Sn3Ge2S2Se8 (P-3m1), substitutional P impurity at the S site (P_S), 1 in 6
functional: r2SCAN+D3(BJ)
remark: doubtful: it includes the strain energy of another functional's geometry
substitutional energy: 2.56 eV

Zn4Cd3S7 (Cm), neutral S interstitial (S_i), 28-atom cell
functional: r²SCAN
maximum atomic displacement in the host lattice: 0.836 Å

SnFeMn2(110) surface (F-43m), 6.3 Å film
functional: HSE
remark: doubtful: it includes the strain energy of another functional's geometry
specific surface energy: 0.68 J/m²

MnTa(110) surface (Pm-3m), 8.6 Å film
functional: GGA-PBEsol
net magnetization: 0.24 μ_B/atom

GaPdRuZr(100) surface (I-4m2), 6.3 Å film
functional: r²SCAN
⟨dNN⟩: 2.654 Å
z_max − z_min of the slab's atomic positions: 4.429 Å
minimum interatomic distance: 2.601 Å

B2 PdAl (Pm-3m), Ga substituting for Pd, 25% Ga
functional: GGA-PBEsol
density of states within about 0.4 eV of the Fermi energy: 0.274 states/eV per atom

VRb2F4 (I4/mmm)
functional: DSH
theoretical largest energy gap near the Fermi level: 6.623 eV
theoretical highest occupied to lowest unoccupied eigenvalue gap: 6.623 eV
largest atomic spin magnetic moment: 2.491 μB

Zr3ScY2N6 (C2/m)
functional: HSE
density of states within about 0.4 eV of the Fermi energy: 0.192 states/eV per atom

Zn5Ir2La5 (C2/m)
functional: r2SCAN+D3(BJ)-ATM
density of states within about 0.4 eV of the Fermi energy: 0.804 states/eV per atom

TiBr2 (C2/m), freestanding sheet, 3 layers
functional: LDA
E_vac − E_CBM: 4.26 eV

SnAgY(10-10) surface (P6_3mc), 4.0 Å film
functional: r²SCAN
E_vac − EF: 4.02 eV

CdMgSSe (Pm)
functional: GGA-PBEsol
remark: without LO-TO splitting
highest-frequency Γ mode without LO–TO splitting: 336 cm^-1

V2IrTe6 (C2/m), (010) surface, 7.9 Å film
functional: r²SCAN
remark: doubtful
E_vac − EF: 4.90 eV

AlGa2N2P (P3m1)
functional: GGA-PBEsol
unit-cell edge length a: 3.349 Å
unit-cell edge length c: 8.488 Å

Zr3Ni4Si4 (Immm)
functional: SG4
average volume per atom: 14.0 Å3/atom

V2MgO6 (C2/c), substitutional Cu impurity at the Mg site (Cu_Mg), 1 in 4
functional: r²SCAN
unit-cell edge length a: 9.903 Å
b-axis lattice constant: 8.883 Å
unit-cell edge length c: 5.814 Å
average bond length at the dopant site (6 nearest neighbors): 2.091 Å
ΔV_atom/V_atom: -1.037 %